First-principles data

With DFT-PBE, we obtain for a neutral N-site vacancy in orthorhombic LiSiNO in Pca2₁ (32-atom cell) a net magnetic moment of the simulation cell (spin only) of 1 Bohr magnetons and a maximum local spin moment of 0.068 Bohr magnetons. With DFT (LDA), we obtain for As substituting for Se (site 3 of 3) in trigonal W₂SSe₃ in P3m1 (8.33% As) (remark: doubtful) a net magnetic moment of the simulation cell (spin only) of 0.171 Bohr magnetons and a maximum local spin moment of 0.018 Bohr magnetons. Calculations on Te substituting for I in cubic sodium iodide in Fm3̄m (1 in 16) with PW91 yield a net magnetic moment of the simulation cell (spin only) of 1 Bohr magnetons and a maximum local spin moment of 0.315 Bohr magnetons. With DFT-r2SCAN, we obtain for a neutral Ge-site vacancy (site 2 of 7) in trigonal Ge₇Si₅ in P3m1 (48-atom cell) (remark: doubtful: the moment doesn't fit the electron count, so bands are partly filled on this k-mesh) a net magnetic moment of the simulation cell (spin only) of 0.667 Bohr magnetons and a maximum local spin moment of 0.125 Bohr magnetons.